{"compound": "H2O2 adsorbed on Si(100)-(2×1) with one NH2 and one H per dimer, all NH2 on the same side of the row", "system": "coverage 0.85 per nm², intact", "method": "r2SCAN+rVV10", "remark": "at best metastable, as a reacted form is lower in r2SCAN+rVV10", "net charge of the adsorbed species by Bader partitioning [e]": -0.08, "adsorption-induced change in vacuum level, ΔE_vac [eV]": 0.07}
{"compound": "AlMe3 adsorbed on AlN(10-10), with one NH2 on each top Al and one H on each top N", "system": "coverage 1.08 per nm², intact", "method": "HSE06-D3//r2SCAN+rVV10", "remark": "not checked against measurements", "Ead with ½ E(Al2Me6) as the gas-phase reference [eV]": -1.01}
{"compound": "clean Rh(111)", "system": "S atom (in C4H9S; bonded to C, and to 3 Rh of the surface) of reacted BuSH (split into C4H9S (on Rh) and H (on Rh)), coverage 1.01 per nm²", "method": "r2SCAN+rVV10", "remark": "other products may be lower", "sulfur–carbon bond length [Å]": 1.85, "shortest S–Rh bond length to the surface [Å]": 2.22, "longest S–Rh bond length to the surface [Å]": 2.24, "vertical offset Δz from the highest non-H atom of the pre-adsorption surface [Å]": 1.6}
{"compound": "amorphous form of InGaZnO4", "system": "O atom (neighbours Ga at 1.92 Å (which has 4 O), Zn at 1.98 Å (5 O), In at 2.23 Å (5 O), In at 2.35 Å (5 O); 2.49 Å from the defect) at interstitial H (charge -1; as H on metal; nearest metals In at 1.9 Å, Ga at 2.0 Å, Zn at 2.6 Å, Ga at 3.1 Å and Zn at 3.4 Å)", "method": "r2SCAN ΔSCF", "remark": "not checked against measurements; a learned potential made the glass; usually not the lowest form at this charge; without the cell's charged background, about 0.2 eV higher per unit of positive charge", "O 1s binding energy relative to the average for oxygen in the defect-free film [eV]": -0.45}